DFT results

[r2SCAN-D4//ωB97X-D3(BJ)] gas-phase dissociative ionization e⁻ + Ti(NMe2) → Ti + NMe2⁺ (rearranged) + 2 e⁻ (remark: not checked against measurements; a ground state's spin is unsure): thermodynamic threshold (T = 0 K) = 9.46 eV
[r2SCAN meta-GGA] aluminum nitride (AlN), molybdenum dopant on an aluminum site, spin-polarized, total moment 3 μB at charge state 0 and 4 μB at charge state -1, not the lowest-energy structure but a metastable one at charge state 0 (remark: this method missed its lab check): (0/−) acceptor level above the valence band = 3.80 eV, (0/−) acceptor level below the conduction band = 1.11 eV
[HSE06 on r2SCAN+rVV10 geometries] rocksalt (RS) AlN supercell with substitutional doping of 4.17 Zn per 100 cations and 4.17 O per 100 anions, zero external stress, random alloy modelled by one Al46Zn2N46O2 SQS (remark: not checked against measurements): valence-band maximum relative to that of the wurtzite phase, aligned at the anions = 0.71 eV, CBM relative to wurtzite CBM (aligned at the anions) = 1.44 eV
[r2SCAN+rVV10] hydroxylated hexagonal La2O3(0001), with 10.0 OH per nm², band of the bend of OH bonded to three La (the lower in wavenumber of 2 such; 5 modes per cell) at the reacting site after the step O-H* + MoO2Cl2 → O-MoO2Cl* + HCl, 1.2 nm² cell (remark: such values missed their lab check in r2SCAN+rVV10; one of several forms of this termination; the product may have lower forms): harmonic freq. (intensity-weighted avg.) = 504 cm^-1, harmonic frequency ω of the deuterated analog (D for H) = 398 cm^-1
[rev-vdW-DF2//r2SCAN+rVV10] fluorinated α-phase Al2O3(0001) with 10.2 F per square nanometre, reaction Al(Me2amd)3* → Al vacancy + Al(Me2amd)3(g) (Me2amd = N,N'-dimethylacetamidinate) at a top Al atom (originally bonded to 3 F and 3 O), rebuilt surface geometry, in-plane cell area 1.37 nm² (remark: not checked against measurements; a state may be metastable; the surface has many rebuilt forms, and lower ones may exist): desorption energy (E_des) of the etch product = 5.08 eV
[RPBE//rev-vdW-DF2] CH3CH2CHC(ads) → CH3CHCHC(ads) + H(ads) on tetragonal MoSi2(110) (Mo/Si termination) (remark: not checked against measurements): reaction energy with each species adsorbed separately = 0.28 eV
[harmonic transition-state theory on r2SCAN+rVV10//rev-vdW-DF2] the reaction RhCp(CO)* → Rh(Cp)* + CO* on Rh(111) (remark: the same calculation in rev-vdW-DF2 missed its lab check on barriers; an adsorbate's ring lies on the surface, and has nearly left its metal; the slab's lower magnetic state isn't used): log10 of the rate constant of the forward reaction in s⁻¹ at 200 °C = 9.5, log10 of the rate constant of the forward reaction in s⁻¹ at 300 °C = 10.3, log10 of the rate constant of the forward reaction in s⁻¹ at 400 °C = 10.8
[harmonic transition-state theory on optB88-vdW//rev-vdW-DF2] elementary step CoH(PF3)3* + * → Co(PF3)3* + H* on Co(0001) (remark: the same calculation in rev-vdW-DF2 missed its lab check on barriers): log10 of the rate constant of the forward reaction in s⁻¹ at 200 °C = 10.2, log10 of the rate constant of the forward reaction in s⁻¹ at 300 °C = 10.6, log10 of the rate constant of the forward reaction in s⁻¹ at 400 °C = 10.8
[r2SCAN meta-GGA] h-BN (P63/mmc), B on N's site next to B on N's site, at the measured lattice, charge -2, atom: N with 3 B at 1.38 to 1.44 Å, 2.5 Å from the defect: net Bader charge on N in the ground state = -2.24 e, Δq_Bader(N) relative to the pristine bulk = -0.02 e
[rev-vdW-DF2] Ni(iPr-dad)2 adsorbed on Al-terminated NiAl(100), iPr-dad: 1,4-diisopropyl-1,4-diazabutadiene (remark: this method missed its lab check on binding energies): ΔG_ads (harmonic approximation, 200 °C, 10 Pa) = -1.07 eV, ΔG_ads (harmonic approximation, 300 °C, 10 Pa) = -0.73 eV, ΔG_ads (harmonic approximation, 400 °C, 10 Pa) = -0.40 eV
[PBE0-D3(BJ)//ωB97X-D3(BJ)] gas-phase ion-pair formation e⁻ + NbCl5(NMe3) → NbCl4(NMe3)⁺ + Cl⁻ + e⁻ (remark: not checked against measurements): thermodynamic threshold (T = 0 K) = 6.34 eV
[ωB97M-V//ωB97X-D3(BJ)] the reactant complex of the gas-phase protolysis AlH(CH3)2 + PH3 → AlH(CH3)(PH2) + CH4, singlet (remark: not checked against measurements): enthalpy change from the free reactants at 298 K = -42.0 kJ/mol
[HISS] SiO2/Si0.75Ge0.25(001) strained to Si, Si dangling bond (backed by two Si and one Ge, a centre of the Pb family) with added Br near the interface, located in Si0.75Ge0.25, interface 1 at a distance of 0.9 Å (remark: one site in one model; the site was built around H, so may be tight; a lower structure may be missing; not checked against measurements): energy gain on capture of a free Br atom (positive if bound) without change of the charge state 0 = 3.20 eV, E_b vs. free Br atom (E_F = E_V of Si0.75Ge0.25, positive when bound) = 3.20 eV, binding energy with respect to free atomic bromine for a mid-gap Fermi level in Si0.75Ge0.25 (positive means favourable) = 3.20 eV, binding energy relative to an isolated Br atom with the Fermi level at the conduction band minimum of Si0.75Ge0.25 (positive = bound) = 2.92 eV
[DFT (PBEsol)] Mg-substituted rocksalt SrO (2 Mg_Sr per 16-f.u. cell), monoclinic Cm, one special quasirandom structure, stress-free, pseudocubic axes a ≤ b ≤ c (remark: not checked against measurements; the cell is polar, so this may be a frozen ferroelectric's response; includes local shifts around the defects): ionic contribution to the polarization based on formal charges = 9.6 μC cm⁻²
[PBEsol ΔSCF on r2SCAN+rVV10 geometries] low-cristobalite SiO2 (101) facet terminated by single silanols at 4.9/nm², C atom (in C12H14Y; bonded to 3 H and C; one of 2 alike) of the adsorbed product of the step O-H* + Y(MeCp)3 → O-Y(MeCp)2* + MeCpH, surface coverage 0.61 nm⁻² (remark: not checked against measurements; the product may have lower forms): core-level C 1s binding-energy shift (relative to C bonded to 3 H and C in gaseous Y(MeCp)3) = -0.58 eV
[r2SCAN ΔSCF on HSE06 geometries] a-ZrO2 on a-Al2O3, O atom (bonded to 3 Zr at 2.06 to 2.15 Å; 2.4 Å from the defect's centre; 1.2 Å into the amorphous ZrO2 from the interface) at an O vacancy (charge 0; 0.9 Å into the amorphous Al2O3 from the interface) in a stack (remark: atoms' shifts narrowly missed their lab check; one small model of the interface; includes a wider rearrangement of the stack): ΔBE (O 1s, same atom, with defect minus without) = 0.53 eV
[r2SCAN meta-GGA] Ti at the Σ9 (114)[1-10] symmetric tilt grain boundary in bcc W, solute concentration per unit boundary area: 1.17 nm⁻² (remark: this method missed its lab check): impurity segregation energy at its preferred segregation site, relative to its preferred site in bulk tungsten (negative if bound) = -0.48 eV
[ωB97M-V//ωB97X-D3(BJ)] gas-phase ion-pair formation e⁻ + TePhCl → TeCl⁻ + Ph⁺ + e⁻ (remark: not checked against measurements): thermodynamic threshold (T = 0 K) = 8.46 eV
[r2SCAN meta-GGA] low-density a-InGaZnO4 (ρ = 5.53 g/cm³), O atom (bonded to 1 In and 2 Ga; 3.82 Å from the defect) at two interstitial H from a split H2 (charge 0; as one H on metal and a hydroxyl; the metals nearest to either H are Zn at 1.7 Å, Zn at 1.7 Å, Zn at 2.3 Å, Ga at 2.4 Å and Ga at 2.6 Å) (remark: such values missed their lab check; a learned potential made the glass): nuclear quadrupole coupling constant C_Q of ¹⁷O = 5.47 MHz, asymmetry parameter η of the electric field gradient tensor = 0.54
[r2SCAN+rVV10] ZrO2, tetragonal, S.G. P42/nmc, cation sites 3.12% Al and 3.12% V, zero external stress, random alloy modelled by one Zr30AlVO64 SQS: mean BEC of Al = 3.30 e, mean BEC of Zr = 5.44 e, mean BEC of V = 4.93 e, mean BEC of O = -2.68 e
[r2SCAN meta-GGA] amorphous Ga-Zn oxide (Ga:Zn = 1:1), Zn atom (bonded to 4 O; 3.67 Å from the defect) at interstitial H (charge -1; as H on metal; nearest metals Zn at 1.7 Å, Zn at 1.7 Å, Zn at 3.2 Å, Ga at 3.3 Å and Ga at 3.3 Å) (remark: not checked against measurements; a learned potential made the glass; usually not the lowest form at this charge; without the cell's charged background, about 0.2 eV higher per unit of positive charge; with the core hole its sign may differ): Zn 1s binding energy shift in the initial-state approximation, relative to the Zn mean in the pristine film = -0.19 eV, defect-induced initial-state shift in the Zn 1s binding energy of the same atom = -0.01 eV
[ωB97M-V/SMD//B3LYP-D4] wet-etch reaction in which aqueous F⁻ breaks the Si-Si bond of silicon modeled as a Si(SiH3)F2-SiH3 cluster, associative pathway, 6 additional explicit waters, etchant concentration 1 mol/L (remark: this method missed its lab check): complexation free energy at 25 °C (reactant complex minus separated reactants) = 6.8 kJ/mol, Gibbs energy of the first transition state relative to the separated reactants (Si-F forms and Si-O forms, 25 °C) = 40.9 kJ/mol, G(first intermediate, adduct) − G(separated reactants) at 25 °C = 5.6 kJ/mol, relative Gibbs energy of TS2 (Si-Si cleavage, 25 °C, separated reactants = 0) = 43.4 kJ/mol, ΔG of the second intermediate vs. separated reactants (bond broken, new group bound to the center, 25 °C) = 26.0 kJ/mol, free energy of the H-transfer transition state TS3 relative to the isolated reactants at 25 °C = 27.7 kJ/mol
[r2SCAN meta-GGA] a-In–Ga–Zn–O with cation ratio In:Ga:Zn = 2:1:3, O atom (bonded to 3 In and 1 Zn; 2.72 Å from the defect) at an O vacancy (charge +2; the missing O was bonded to 2 In and 2 Zn; nearest metals In at 2.3 Å, In at 2.6 Å, Zn at 2.7 Å, Zn at 3.0 Å and Zn at 3.1 Å) (remark: such values missed their lab check; a learned potential made the glass): nuclear quadrupole coupling constant C_Q of ¹⁷O = 2.29 MHz, asymmetry parameter η of the electric field gradient tensor = 0.38
[HSE06-D3(BJ)//r2SCAN+rVV10 with a ωB97M-V cluster correction] Si(100)-(2×1) fully terminated by H–Si–Si–OH dimers, all oriented the same way along the row, reaction O-H* + O-Ta(NMe2)4* → (O)2Ta(NMe2)3* + HNMe2 (later ligand exchange; following O-H* + Ta(NMe2)5 → O-Ta(NMe2)4* + HNMe2; the grafted Ta is bonded to one O of the surface), lateral cell size 1.18 nm² (remark: r2SCAN+rVV10 missed its lab check on barriers; may be largely strain): reaction barrier = 0.37 eV, ΔE‡_rev (adsorbed products → TS) = 0.96 eV, effective barrier with desorption included (largest climb from any state to a later one along the reaction path) = 0.47 eV
[HSE06 on r2SCAN+rVV10 geometries] wurtzite-structure Al0.67Sc0.33N with 16.7% of its cation sites occupied by Y, (0001)-oriented film at +3% epitaxial strain, biaxial, one Al24Sc16Y8N48 special quasirandom structure, uniform switching through the hexagonal layered (h-BN-type) phase (remark: not checked against measurements): energy barrier for polarization reversal = 63.6 meV per formula unit
[LC-ωPBE-D3(BJ)/SMD//B3LYP-D4] wet-etch reaction in which aqueous OH⁻ breaks the Ge-Ge bond of germanium modeled as a Ge(GeH3)(OH)2-GeH3 cluster, associative pathway, 2 additional explicit waters, etchant concentration 1 mol/L (remark: this method missed its lab check; ωB97M-V's barriers for Ge and SiGe are far above those from measured etch rates): ΔG‡(25 °C, largest rise from reactants or any earlier minimum) = 70.4 kJ/mol, log10 of the pseudo-first-order Eyring rate constant per bond in s⁻¹ at 25 °C and 1 mol/L etchant = 0.5
[PBEsol on HSE06 geometries] gallium nitride (GaN), sulfur dopant on a nitrogen site paired with a gallium-site vacancy, charge state 0, total spin 1, approximate point group C1: spin population summed over all Ga atoms = 0.02 electrons, spin population summed over all N atoms = 1.93 electrons, spin population summed over all S atoms = 0.05 electrons
[r2SCAN+rVV10] layered hexagonal Al0.75Sc0.25N (layers constrained to be planar) co-doped with 2.08% Si on the cation sublattice and 2.08% C on the anion sublattice, zero external stress, random alloy modelled by one Al35Sc12SiCN47 SQS: effective coordination number of nitrogen = 4.5, mean N bond length = 1.992 Å, effective coordination number of carbon = 5.0, mean C bond length = 1.956 Å
[r2SCAN meta-GGA] magnesium oxide (MgO), scandium dopant on a magnesium site paired with a magnesium-site vacancy, minimum-energy configuration at every charge state (remark: not checked against measurements): minimum principal component of the elastic dipole tensor, charge state -1, Fermi level at the valence band maximum (positive for expansion) = 4.7 eV, intermediate principal value of the elastic dipole tensor (positive = expansive) for charge state -1, Fermi level at the VBM = 5.7 eV, maximum principal elastic dipole, charge -1, E_F − E_VBM = 0 (positive for expansion) = 6.2 eV
[RPBE] lone Sn adatom on stepped Au(111) at the B step (triangular microfacet): adatom energy at the step bottom relative to the terrace = -0.372 eV
[DD-r2SCAN] 4H-SiC (P63mc), B on C's site next to Mg on Si's site, in its lowest form at each charge (remark: the pair may not be bound; not checked against measurements): relaxation volume of the defect with charge -3, electron chemical potential at the VBM = 13.4 Å³, trace of the relaxation volume tensor for q = -3, E_F at the CBM = 11.9 Å³, biaxial strain coefficient of the formation energy ((001) plane, tensile strain positive) in charge state -3, Fermi energy at the valence-band maximum = -318 meV/%, ∂E_form/∂ε for [100] uniaxial loading with free lateral relaxation, tensile strain positive, charge -3, Fermi energy at the VBM = -127 meV/%
[r2SCAN meta-GGA] indium gallium oxide (amorphous, 1 In per 2 Ga), O atom (bonded to 3 Ga; to 2 Ga without the defect; 2.98 Å from the defect) at interstitial H (charge -1; as H on metal; nearest metals Ga at 1.6 Å, In at 2.5 Å, Ga at 2.7 Å, Ga at 2.8 Å and In at 3.5 Å) (remark: not checked against measurements; a learned potential made the glass; usually not the lowest form at this charge; includes a lasting rearrangement of the glass; without the cell's charged background, about 0.2 eV higher per unit of positive charge; with the core hole its sign may differ): O 1s binding energy shift in the initial-state approximation, relative to the O mean in the pristine film = -0.37 eV, defect-induced initial-state shift in the O 1s binding energy of the same atom = 0.10 eV